Computed values

[DFT-PBEsol] Fe3 Ge2 Hf3 Pb1 in P-62m, hexagonal (remark: doubtful: the cell and its end members may not have kept one structure): energy of mixing from HfFeGe and HfFePb in the P-62m structure = 21.35 meV/atom